Crystal; System; Theory; Remark; Shortest bond from adsorbate S to surface W [Å]; Largest change in S-H bond length on adsorption [Å]; Largest change in S-C bond length on adsorption [Å]
ethyl mercaptan adsorbed on the clean (110) surface of tungsten; molecular adsorbate, areal density 0.88 nm⁻²; r²SCAN+rVV10; at best metastable, as a reacted form is lower in r2SCAN+rVV10; 2.42; 0.021; 0.017